amorphous InGaZnO4 (cooled at 270 K/ps), O atom (bonded to 1 In and 2 Ga at 1.83 to 2.17 Å), defect-free, quenched sample 7 by DFT-r2SCAN (remark: such values missed their lab check; a learned potential made the glass) → electric quadrupole coupling constant C_Q of the O-17 nucleus 5.05 MHz, quadrupole asymmetry parameter η 0.59